compound	functional	remark	result
a-Y$_{0.8}$Si$_{0.2}$O$_{1.16}$N$_{0.29}$/4H-SiC heterojunction	r2SCAN with hybrid band edges	a learned potential made the glass; this method failed a lab check: barrier for electrons	CBO (Y$_{0.8}$Si$_{0.2}$O$_{1.16}$N$_{0.29}$ relative to 4H-SiC) 0.496 eV
Au$_{2}$Ga contact to BP(001)	DFT-r2SCAN	-	interfacial energy σ 0.73 J/m^2
NbPt$_{2}$ contact to Si(110)	r2SCAN with HSE06 band edges	this method failed its lab check	electron injection barrier 0.66 eV; hole injection barrier 0.46 eV
Hf$_{2}$Si contact to GaN(0001)	DFT-r2SCAN	-	interfacial energy σ -2.21 J/m^2
tetragonal AgGaSe$_{2}$(101) with a tetragonal ZrSiS(001) overlayer	r2SCAN+rVV10 with HSE06 band edges	this method failed a lab check: a barrier's change between two metals on one substrate	electron injection barrier 0.53 eV; hole injection barrier 0.85 eV
tetragonal WSi$_{2}$(001) on cubic PbTiO$_{3}$(100)	r2SCAN+rVV10	-	shortest interatomic distance across the interface 1.67 Å; dipole-induced potential shift at the interface 0.86 eV
HfS$_{2}$/GeSe heterobilayer	r2SCAN+rVV10 with HSE06 band edges	unreliable, as it has next to no gap; this method failed a lab check: barrier for holes	barrier height for holes going from GeSe to HfS$_{2}$ 1.648 eV
hexagonal YGa$_{2}$(11$\bar{2}$0) on rhombohedral Pt$_{2}$Te$_{3}$(0001)	r2SCAN+rVV10	-	work per unit area to separate the interface into two free surfaces 1.11 J/m^2; shortest interatomic distance across the interface 2.67 Å; ΔΦ (YGa$_{2}$ relative to Pt$_{2}$Te$_{3}$) -0.33 eV
Ga(010) on MgF2(100) (rutile structure)	r2SCAN+rVV10	this method failed a lab check: a work of adhesion's change between two substrates	reversible work per unit area to separate the interface into two free surfaces 0.26 J/m^2; work of adhesion (limited to the metal's work of cohesion) 0.26 J/m^2; contact angle θ 143 °
hexagonal NbB$_{2}$(11$\bar{2}$0) on trigonal HfSe$_{2}$(0001)	r2SCAN+rVV10	this method failed a lab check: work of separation	work per unit area to separate the interface into two free surfaces 0.85 J/m^2
Os(0001) on KCl(001) (rock salt structure)	r2SCAN+rVV10 with HSE06 band edges	-	electron injection barrier 3.52 eV
tetragonal AlInP$_{2}$(100) [zincblende (110)]/orthorhombic SrV$_{2}$O$_{6}$(001) interface	r2SCAN+rVV10 with HSE06 band edges	-	barrier height for holes going from AlInP$_{2}$ to SrV$_{2}$O$_{6}$ 2.82 eV; barrier height for electrons going from SrV$_{2}$O$_{6}$ to AlInP$_{2}$ 0.80 eV
a-Si$_{0.6}$Ti$_{0.4}$O$_{2}$/Ge heterojunction	r2SCAN with hybrid band edges	a learned potential made the glass; this method failed its lab check	CBO (Si$_{0.6}$Ti$_{0.4}$O$_{2}$ relative to Ge) 2.337 eV; VBO (barrier for holes) 4.111 eV
cubic ZnSe(110)/tetragonal MgSiAs$_{2}$(110) interface, lattice match 2	r2SCAN+rVV10 with HSE06 band edges	this method missed its lab check	barrier height for holes going from ZnSe to MgSiAs$_{2}$ -0.50 eV; barrier height for electrons going from MgSiAs$_{2}$ to ZnSe 0.09 eV
TaMoN contact to AlP(001)	r2SCAN with HSE06 band edges	this method failed its lab check	electron injection barrier 0.66 eV; hole injection barrier 1.60 eV
rhombohedral CaPdF$_{6}$(01$\bar{1}$2) with a tetragonal Pd$_{4}$Se(100) overlayer	r2SCAN+rVV10 with HSE06 band edges	this method failed a lab check: a barrier's change between two metals on one substrate	electron injection barrier 1.60 eV; hole injection barrier 2.84 eV